According to HSE06+D3(BJ), hexagonal NbS₂ (space group P6̄m2) has a D(E) averaged from about 0.4 eV below to about 0.4 eV above EF of 0.603 states/eV per atom. At the HSE06 hybrid DFT level, the trigonal Pt₂CoO₆(112̄0) surface (space group P3̄1m) (10.2 Å thick film) (remark: doubtful) shows a computed band gap of 0.61 eV. At the r2SCAN meta-GGA level, Ce substituting for Sr in infinite-layer SrCuO2 (space group P4/mmm) (1 in 8) (remark: doubtful) shows a D(E) averaged from about 0.4 eV below to about 0.4 eV above EF of 0.266 states/eV per atom. According to r2SCAN meta-GGA, hexagonal Al₃Ga₂CuY₃ (space group P6̄2m) has a V/N of 19.7 Å^3/atom. According to PET-OMat-S (machine-learned potential), tetragonal Nb₂HfCN₂ (space group I4mm) has a V/N of 11.5 Å^3/atom. According to DFT (PBEsol), the orthorhombic Bi₂S₂Se(010) surface (space group Immm) (5.5 Å thick film) has an electron affinity (EA) of 4.02 eV. According to DFT (PBEsol), a scandium-on-zirconium substitution (6-fold site) in monoclinic FeZr₁₀Sb₅ (space group C2) (1/20 substitution) has a ΔE_sub of -0.06 eV. According to DFT-LDA, a (11-20) film of LaCrAs2 (about 8 Å thick (on the ordered crystal's own axes)) has a D(E) averaged from about 0.2 eV below to about 0.2 eV above EF of 0.503 states/eV per atom, a spin polarisation of the electronic states near the Fermi level of 23.93 % and a maximum local spin moment of 3.350 μB. At the HSEsol level, the hexagonal CuAu₅(101̄0) surface (space group P6̄2m) (4.2 Å thick film) shows a computed band gap of 0.00 eV. According to vdW-DF-cx, a neutral gallium-site vacancy (site 2 of 3) in monoclinic Ga₆Cu₆Y (space group C2/m) (26-atom simulation cell) has a D(E) averaged from about 0.4 eV below to about 0.4 eV above EF of 0.333 states/eV per atom. According to HISS, the monoclinic In₅NP₂As₂(010) surface (space group Cm) (4.1 Å thick film) has an E_vac − E_VBM of 6.05 eV. According to HSE06 hybrid DFT, BaHBr2 (space group P2/m) has a computed band gap of 5.70 eV. According to r2SCAN meta-GGA, a neutral nickel-site vacancy in tetragonal NiMgSi (space group I4/mmm) (30-atom simulation cell) has a mean outward NN displacement Δr around the defect of -0.032 Å and a maximum host-atom displacement of 0.136 Å. According to r2SCAN meta-GGA, a neutral nitrogen-site vacancy (site 3 of 6) in trigonal InSc₄YN₆ (space group P3m1) (36-atom simulation cell) has a mean outward NN displacement Δr around the defect of 0.107 Å and a maximum host-atom displacement of 0.110 Å. At the DFT (PBEsol) level, an antimony-on-germanium substitution (site 1 of 5) in triclinic ordered Sn₀.₅Si₃Ge₂.₅C (space group P1) (1/10 substitution) shows a D(E) averaged from about 0.4 eV below to about 0.4 eV above EF of 0.160 states/eV per atom. At the r2SCAN+SOC level, tetragonal GaAu₂MgBa (space group I4̄m2) shows a D(E) averaged from about 0.4 eV below to about 0.4 eV above EF of 0.499 states/eV per atom. At the r2SCAN+rVV10 level, the orthorhombic VF₃(001) surface (space group Pnma) (7.8 Å thick film) shows a D(E) averaged from about 0.2 eV below to about 0.2 eV above EF of 0.317 states/eV per atom, a spin polarisation of the electronic states near the Fermi level of 100 % and a maximum local spin moment of 1.923 μB. At the DFT (PBEsol) level, tetragonal Pt₄NiPd₄ (space group I4/mmm) shows a V/N of 14.4 Å^3/atom. According to DFT (PBEsol), the stannite-type HgCu₂SiTe₄(100) surface (12.2 Å thick film) has an E_vac − E_VBM of 4.75 eV. According to vdW-DF3-opt1, the trigonal In₂TaTi₃C₂(112̄0) surface (space group P3m1) (4.7 Å thick film) has a D(E) averaged from about 0.2 eV below to about 0.2 eV above EF of 0.760 states/eV per atom. According to HSE06 hybrid DFT, a chlorine-on-fluorine substitution in rhombohedral CsIF₆ (space group R3̄) (1/18 substitution) has a computed largest spacing between adjacent energy levels near the Fermi level of 5.148 eV and a computed highest occupied to lowest unoccupied eigenvalue gap of 5.148 eV. According to MACE-MPA-0 (machine-learned potential), a cobalt-on-titanium substitution in B1 TiC (1/16 substitution) has a ΔE_sub of 3.67 eV. At the PET-OMat-S (machine-learned potential) level, the tetragonal AlPt₂CaSi(100) surface (space group P4/nmm) (4.1 Å thick film) shows a surface formation energy of 0.99 J m-2. At the MS-PBEl level, the (100) surface of Rb2PdSSe (space group Cmc21) (3.7 Å film) shows a computed band gap of 0.89 eV. According to PET-OMat-S (machine-learned potential), Ag4CdGe2S7 (space group Cc) has a formation energy of -0.30 eV atom⁻¹. At the MS-PBEl level, a neutral magnesium-site vacancy in cubic AlRh₂Mg (space group Fm3̄m) (32-atom simulation cell) shows a D(E) averaged from about 0.4 eV below to about 0.4 eV above EF of 0.383 states/eV per atom. According to rev-vdW-DF2, a two-dimensional structure of monoclinic CrPS₄ (space group C2/m) (2 monolayers) has a cleavage energy Ecl of 0.32 J m-2. According to TM, the trigonal Cd₆S₂Se₃Te(101̄0) surface (space group P31m) (19.3 Å thick film) has a computed band gap of 1.35 eV. At the r2SCAN meta-GGA level, a manganese-on-chromium substitution (next to 5 Cr and 7 Rh) in monoclinic Rh₄Cr₃ (space group C2/m) (16.7% Mn-doped) (remark: doubtful) shows a D(E) averaged from about 0.4 eV below to about 0.4 eV above EF of 0.925 states/eV per atom, a spin polarisation of the electronic states near the Fermi level of 21.42 %, a net spin magnetic moment per cell of 5.362 μB and a maximum local spin moment of 3.775 μB. According to r2SCAN meta-GGA, tetragonal ScGeSb (space group P4/nmm) (remark: doubtful) has a D(E) averaged from about 0.4 eV below to about 0.4 eV above EF of 0.616 states/eV per atom. At the r2SCAN meta-GGA level, a carbon-on-nitrogen substitution (next to 4 Ga) in rhombohedral ordered Ga₁.₅Al₀.₅NP (space group R3m) (12.5% C-doped) shows a D(E) averaged from about 0.4 eV below to about 0.4 eV above EF of 0.099 states/eV per atom. At the r2SCAN meta-GGA level, the orthorhombic Cd₂OSe(110) surface (space group Cmc2₁) (10.8 Å thick film) shows an average nearest-neighbor distance of 2.239 Å, a geometric slab thickness excluding atomic radii of 10.04 Å and a shortest interatomic distance of 2.032 Å.